ordered Hg0.4Zn0.6S0.8Se0.2 in Imm2; rMS-RPBEl (remark: doubtful: it includes the strain energy of another functional's geometry); formation energy: -0.41 eV per atom
ZnS in P6222; PET-OMAD-S (machine-learned potential) (remark: doubtful: it includes the strain energy of another functional's geometry); formation energy: -0.64 eV per atom; vs lab value: ZnS (sphalerite, F-43m): formation enthalpy -206 kJ/mol (298 K)
Li3Ru in P63/mmc; DFT (r2SCAN) (remark: doubtful); formation energy: 0.42 eV per atom
CsCaSbBr6 in P312; DFT (r2SCAN); formation energy: -1.67 eV per atom
MgSc2O (magnesium scandium oxide) in R3m; RPA@r2SCAN (remark: doubtful: it includes the strain energy of another functional's geometry); formation energy: -1.50 eV per atom
Zr3S5Te in P3m1; hybrid DFT (HSE06) (remark: doubtful: it includes the strain energy of another functional's geometry); formation energy: -1.62 eV per atom
intermetallic AuAg2In in P4/mmm; hybrid DFT (HSE06) (remark: doubtful: it includes the strain energy of another functional's geometry); formation energy: -0.13 eV per atom
CaMgO2 (calcium magnesium oxide) in P3121; SevenNet-0 (machine-learned potential); formation energy: -2.70 eV per atom
Ni2GeO4 in Fd-3m; mBEEF (remark: doubtful: it includes the strain energy of another functional's geometry); formation energy: -1.56 eV per atom
CsRb2BiF6 (cesium rubidium bismuth fluoride) in R3; PBEsol+D3(BJ); formation energy: -2.69 eV per atom
TiCrSn2O8 in Immm; MS-B86bl (remark: doubtful: it includes the strain energy of another functional's geometry); formation energy: -1.90 eV per atom
Cu3AlS4 (copper aluminum sulfide) in I-42m; PET-MAD-S 1.6 (machine-learned potential); formation energy: -0.65 eV per atom
AuCs4IBrCl in P2/m; DFT-PBEsol; formation energy: -1.43 eV per atom
TiAgInSn in Pmmm; DFT (r2SCAN); formation energy: -0.10 eV per atom
Rb2Na2SeTe in P4mm; PBEsol+SOC; formation energy: -1.02 eV per atom
Cs2LiAlCl6 (cesium lithium aluminum chloride) in Fm-3m; DFT (r2SCAN); formation energy: -2.08 eV per atom
ordered LiAlSe0.5S1.5 in C2; r2SCAN+D4 (remark: doubtful: it includes the strain energy of another functional's geometry); formation energy: -1.46 eV per atom
KYRuH6 (potassium yttrium ruthenium hydride) in F-43m; hybrid DFT (HSE06); formation energy: -0.52 eV per atom
Ga2AlB2N5 in Cm; MS-PBEl; formation energy: -0.64 eV per atom
IrCu2 in Immm; DFT (r2SCAN); formation energy: 0.16 eV per atom
intermetallic ZrAuAg2 in Pmm2; DFT-PBEsol; formation energy: -0.21 eV per atom
CaPdGa6 in P4/mmm; DFT-PBEsol; formation energy: -0.44 eV per atom
ordered SrMgAg2Al0.5In1.5 in Cm; AM05 (remark: doubtful: it includes the strain energy of another functional's geometry); formation energy: -0.26 eV per atom
intermetallic Rh2ZnAl in P4/mmm; r2SCAN+D3(BJ); formation energy: -0.88 eV per atom
CaTa2O6 (calcium tantalum oxide) in C2/m; hybrid DFT (HSE06) (remark: doubtful: it includes the strain energy of another functional's geometry); formation energy: -3.09 eV per atom
Rb2NaIrO6 (rubidium sodium iridium oxide) in Fm-3m; DFT (LDA); formation energy: -1.31 eV per atom
Ag2CuAsS4 in I-42m; DFT (r2SCAN); formation energy: -0.18 eV per atom
intermetallic HfAl5 in Cmmm; vdW-DF-cx; formation energy: -0.21 eV per atom
ordered Zr0.5Ti0.5Se2 in P2/m; rVV10; formation energy: -1.18 eV per atom
Pt3GeSe4Te4 in Cm; DFT (LDA) (remark: doubtful: it includes the strain energy of another functional's geometry); formation energy: -0.24 eV per atom
intermetallic CaLaAuCu in Amm2; DFT (r2SCAN); formation energy: -0.50 eV per atom
PtB in Pnma; WC (remark: doubtful: it includes the strain energy of another functional's geometry); formation energy: -0.04 eV per atom